Simulation summary

At the DFT (PBEsol) level, the (100) surface of PtCuAl2 [P21] (4.7 Å film) shows an average nearest-neighbor distance of 2.460 angstrom, a film thickness measured between the outermost atomic centers of 2.939 angstrom and a shortest nearest-neighbor distance of 2.435 angstrom.
At the DFT (PBEsol) level, GaScAlN3 (110) [I4mm] (thickness t = 8.6 Å) shows an average nearest-neighbor distance of 2.033 angstrom, a film thickness measured between the outermost atomic centers of 6.600 angstrom and a shortest nearest-neighbor distance of 1.977 angstrom.
At the DFT (PBEsol) level, L21 InCu2Sc (110) (thickness t = 6.7 Å) shows an average nearest-neighbor distance of 2.705 angstrom, a film thickness measured between the outermost atomic centers of 4.486 angstrom and a shortest nearest-neighbor distance of 2.695 angstrom.
At the PBE+D3(BJ) level, a sheet of As2Se3 [P21/c] (2 layers) shows an average nearest-neighbor distance of 2.426 angstrom, an out-of-plane distance between the outermost atoms of 8.049 angstrom and an average layer spacing d_avg of 4.886 angstrom.
According to r2SCAN meta-GGA, Ru3Ta (111) [Pm-3m] (thickness t = 8.9 Å) has an average nearest-neighbor distance of 2.627 angstrom, a film thickness measured between the outermost atomic centers of 6.604 angstrom and a shortest nearest-neighbor distance of 2.591 angstrom.
According to rev-vdW-DF2, a 2D form of SnCuO2 [P4mm] (2 ML) has an average nearest-neighbor distance of 2.021 angstrom, an out-of-plane distance between the outermost atoms of 6.049 angstrom and an average layer spacing d_avg of 4.478 angstrom.
According to DFT (PBEsol), γ-Y2Si2O7 (010) (thickness t = 10.8 Å) has an average nearest-neighbor distance of 1.740 angstrom, a film thickness measured between the outermost atomic centers of 9.822 angstrom and a shortest nearest-neighbor distance of 1.625 angstrom.
According to DFT (PBEsol), a (001) film of LuS (about 11 Å thick, with Zr for the outermost Lu) has an average nearest-neighbor distance of 2.599 angstrom, an out-of-plane distance between the outermost atoms of 8.451 angstrom and a distance from a substituted site to the nearest host atom in the film of 2.512 angstrom.